DFT results

With BEEF-vdW on rescaled rev-vdW-DF2 geometries, we obtain for the Si-terminated C54 TiSi₂(111) slab with Ag substituted at one Si site 3.1 Å below the surface (axis convention a < b < c) (remark: the same calculation in rev-vdW-DF2 missed its lab check on pure metals; the clean surface is partly reconstructed) a substitutional formation energy E_form (Ag supplied by solid silver, Si removed to solid silicon) of 1.93 eV and an energy of segregation from the corresponding site 4.4 Å deep to this site (negative if favorable) of -0.23 eV.

Calculations on W in place of one Si atom 0.6 Å below the Si-terminated hexagonal MoSi2(10-11) surface with rev-vdW-DF2 (remark: this method missed its lab check on pure metals) yield a substitutional formation energy E_form (W supplied by solid tungsten, Si removed to solid silicon) of 2.18 eV and an energy of segregation from the corresponding site 4.5 Å deep to this site (negative if favorable) of -0.28 eV.